First-principles data

Formula & Space group & Method & Result \\
\hline
Rb2BaPt2(CN)8 & P4/mmm & r2SCAN & V$_{zz}$ at the Rb nucleus -2.07 ×10²¹ V/m²; asymmetry parameter of the electric field gradient at Rb 0.01; modulus of the rubidium nuclear quadrupole coupling e²Qq/h 6.67 MHz; highest Rb NQR frequency 3.33 MHz; V$_{zz}$ at the Ba nucleus -3.55 ×10²¹ V/m²; asymmetry parameter of the electric field gradient at Ba 0.00 \\
C16H14N2O4S & P21 & r2SCAN+rVV10 & V$_{zz}$ at the S nucleus 5.19 ×10²¹ V/m²; asymmetry parameter of the electric field gradient at S 0.13; modulus of the sulfur nuclear quadrupole coupling e²Qq/h 8.71 MHz; highest S NQR frequency 4.37 MHz \\